Computed values

When Ir1 Sm3(001) surface [Pnma, No. 62] (Ir-terminated, with Sm beneath) is calculated with r²SCAN, the Δz of surface Ir (positive away from the slab center) is -0.65 Å. We ran r2SCAN+rVV10 on Ba4 Ge1 S8 Si1(110) surface [Pmc2_1, No. 26] (terminated by 2 Ba, with S beneath) and found that its Δz of surface Ba (positive away from the slab center) is -0.42 Å. When Ca1 Nb1 O8 P2(11-1) surface [C2/m, No. 12] (terminated by a half layer of CaO2, with O beneath) is calculated with r²SCAN, the Δz of surface Ca (positive away from the slab center) is -0.69 Å. When tetragonal BaO2(110) surface [I4/mmm, No. 139] (BaO2-terminated, with BaO2 beneath) is calculated with r²SCAN, the Δz of surface O (positive away from the slab center) is -0.06 Å and the Δz of surface Ba (positive away from the slab center) is -0.06 Å. We ran r2SCAN+rVV10 on C10H15CaNO9P2(001) surface [P-1, No. 2] (H-terminated, with O beneath) and found that its Δz of surface H (positive away from the slab center) is 0.26 Å. We ran r²SCAN on the (110) surface of WAl12 [Im-3] (ending in half a plane of Al over 2 Al and 2 Al) and found that its Δz of surface Al (positive away from the slab center) is -0.42 Å. When the (001) surface of BiSc3S6 [P21/m] (ending in Sc over S) is calculated with r²SCAN, the Δz of surface Sc (positive away from the slab center) is -0.51 Å. When the (110) surface of CoNi8 [I4/mmm] (ending in 3 Ni over CoNi2) is calculated with r²SCAN, the Δz of surface Ni (positive away from the slab center) is -0.05 Å. We ran r²SCAN on Ca2 Ga1 Pd3 Si4(112) surface [P-4m2, No. 115] (PdSi-terminated, with Ca2PdGaSi2 beneath) and found that its Δz of surface Si (positive away from the slab center) is -0.07 Å and its Δz of surface Pd (positive away from the slab center) is -0.26 Å. We ran r²SCAN on Ag4 Mg2 Sc1 Y1(01-18) surface [R-3m, No. 166] (Ag4 Mg2 Sc1 Y1-terminated, with Ag4 Mg2 Sc1 Y1 beneath) and found that its Δz of surface Mg (positive away from the slab center) is -0.07 Å, its Δz of surface Y (positive away from the slab center) is 0.12 Å and its Δz of surface Sc (positive away from the slab center) is -0.12 Å. We ran r²SCAN on Ba1 Ge2 Rh1 Ru1(001) surface [I-4m2, No. 119] (terminated by a half layer of Ba, with Ge beneath) and found that its Δz of surface Ba (positive away from the slab center) is -0.36 Å. We ran r²SCAN on B1 S4 Sr1 Y1(110) surface [P2_1/m, No. 11] (B-terminated, with a half layer of S and 2 S beneath) and found that its Δz of surface B (positive away from the slab center) is -0.65 Å. When the (100) surface of Cu2NiO3 [Pmmn] (ending in Cu2NiO3 over Cu2NiO3) is calculated with r2SCAN+U, the Δz of surface Ni (positive away from the slab center) is -0.02 Å, the Δz of surface O (positive away from the slab center) is 0.00 Å and the Δz of surface Cu (positive away from the slab center) is -0.02 Å. When Cl9 In1 Li1 Nb3(100) surface [P-1, No. 2] (Li-terminated, with In beneath) is calculated with r²SCAN, the Δz of surface Li (positive away from the slab center) is -0.68 Å. When Cu2MnAl Heusler alloy(110) surface (Cu2MnAl-terminated, with Cu2MnAl beneath) is calculated with r²SCAN, the Δz of surface Cu (positive away from the slab center) is -0.06 Å, the Δz of surface Mn (positive away from the slab center) is 0.11 Å and the Δz of surface Al (positive away from the slab center) is -0.01 Å. We ran r2SCAN+rVV10 on Al1 Se3 Si1(0001) surface [P-31m, No. 162] (terminated by 3 Se, with Si beneath) and found that its Δz of surface Se (positive away from the slab center) is 0.00 Å. We ran r²SCAN on the (102) surface of CoPd3 [P4/mmm] (ending in Pd over CoPd) and found that its Δz of surface Pd (positive away from the slab center) is -0.01 Å. When Ca1 Sb2 Sr1 Zn1(100) surface [Cmc2_1, No. 36] (Ca1 Sb2 Sr1 Zn1-terminated, with Ca1 Sb2 Sr1 Zn1 beneath) is calculated with r2SCAN+rVV10, the Δz of surface Ca (positive away from the slab center) is -0.16 Å, the Δz of surface Sr (positive away from the slab center) is -0.10 Å, the Δz of surface Zn (positive away from the slab center) is -0.23 Å and the Δz of surface Sb (positive away from the slab center) is 0.13 Å. When O12 Ta2 Y5(100) surface [C2/m, No. 12] (Y-terminated, with Y and 2 O beneath) is calculated with r²SCAN, the Δz of surface Y (positive away from the slab center) is -0.33 Å. We ran r²SCAN on the (101) surface of Er2Mg2Ru [I4/mmm] (ending in half a plane of Ru over Mg) and found that its Δz of surface Ru (positive away from the slab center) is -0.49 Å. When 3R-AgInO2(11-20) surface (AgInO2-terminated, with AgInO2 beneath) is calculated with r²SCAN, the Δz of surface Ag (positive away from the slab center) is -0.20 Å, the Δz of surface In (positive away from the slab center) is -0.15 Å and the Δz of surface O (positive away from the slab center) is 0.00 Å. We ran r2SCAN+rVV10 on the (110) surface of WO(SO4)2 [P21/c] (ending in 2 O (out of 3 O) over O, O (out of 3 O) and OS) and found that its Δz of surface O (positive away from the slab center) is 0.03 Å. When rock-salt MgSe(210) surface [Fm-3m, No. 225] (MgSe-terminated, with MgSe beneath) is calculated with r²SCAN, the Δz of surface Mg (positive away from the slab center) is -0.27 Å and the Δz of surface Se (positive away from the slab center) is 0.10 Å. When F6 Ni1 Pt1(10-14) surface [R-3, No. 148] (terminated by a half layer of F, with a half layer of F and NiPtF2 beneath) is calculated with r2SCAN+U, the Δz of surface F (positive away from the slab center) is -0.03 Å.